Computed values

(101) surface of α-cristobalite SiO₂ with 4.9 Q³ silanols/nm², band of the rock of CH3 bonded to N (mixed with the antisymmetric N-C stretch of CH3 bonded to N; bend of OH bonded to Si; the 2nd highest in wavenumber of 3 such; 10 modes per cell) at the reacting site after the step O-SiMe3* + Sn(NMe2)4 → O-Sn(NMe2)3* + SiMe3(NMe2) (earlier: SiMe3(NMe2) binds at O-H and loses NMe2 as HNMe2), 1.6 nm² cell
functional: GGA-PBEsol
remark: not checked against measurements; the product may have lower forms
IR band intensity per simulation cell (electric field along the surface normal): 60 km/mol